Computed values

hexagonal Al1 Ni6 Zn1 in P-6m2, no. 187 was studied in DFT (r2SCAN), where its states at the Fermi level per eV per atom of its element (Ni 3d) equals 0.71, its states at the Fermi level per eV per atom of its element (Zn 3d) equals 0.011 and its states at the Fermi level per eV per atom of its element (Al 3p) equals 0.17. Within r2SCAN+rVV10, rhombohedral As2 P1 Sb1 in R3m, no. 160 is found to have a states at the Fermi level per eV per atom of its element (Sb 5s) of 0.022, a states at the Fermi level per eV per atom of its element (Sb 5p) of 0.063, a states at the Fermi level per eV per atom of its element (As 4s) of 0.017, a states at the Fermi level per eV per atom of its element (As 4p) of 0.069 and a states at the Fermi level per eV per atom of its element (P 3p) of 0.054. Within DFT (r2SCAN), NiCu4Zn3 in C2/m is found to have a states at the Fermi level per eV per atom of its element (Ni 3d) of 0.65, a states at the Fermi level per eV per atom of its element (Cu 3d) of 0.084 and a states at the Fermi level per eV per atom of its element (Zn 3d) of 0.008. Within DFT (r2SCAN), Ag2Au8Ga in C2/m is found to have a states at the Fermi level per eV per atom of its element (Ag 4d) of 0.050, a states at the Fermi level per eV per atom of its element (Au 5d) of 0.080, a states at the Fermi level per eV per atom of its element (Ga 4s) of 0.19 and a states at the Fermi level per eV per atom of its element (Ga 4p) of 0.37. Within DFT (r2SCAN), orthorhombic C1 Ge1 Ti3 in Pnma, no. 62 is found to have a states at the Fermi level per eV per atom of its element (Ti 3d) of 0.80, a states at the Fermi level per eV per atom of its element (Ge 4s) of 0.006, a states at the Fermi level per eV per atom of its element (Ge 4p) of 0.12 and a states at the Fermi level per eV per atom of its element (C 2p) of 0.072. Within DFT (r2SCAN), monoclinic Al3 Pt1 Y1 in P21/m, no. 11 is found to have a states at the Fermi level per eV per atom of its element (Y 4d) of 0.67, a states at the Fermi level per eV per atom of its element (Pt 5d) of 0.16 and a states at the Fermi level per eV per atom of its element (Al 3p) of 0.24. Ta2Nb5Au in I4/mmm was studied in DFT (r2SCAN), where its states at the Fermi level per eV per atom of its element (Ta 5d) equals 0.72, its states at the Fermi level per eV per atom of its element (Nb 4d) equals 0.78 and its states at the Fermi level per eV per atom of its element (Au 5d) equals 0.18. monoclinic Au4 Y2 Zn1 in C2/m, no. 12 was studied in DFT (r2SCAN), where its states at the Fermi level per eV per atom of its element (Y 4d) equals 0.71, its states at the Fermi level per eV per atom of its element (Au 5d) equals 0.057 and its states at the Fermi level per eV per atom of its element (Zn 3d) equals 0.006.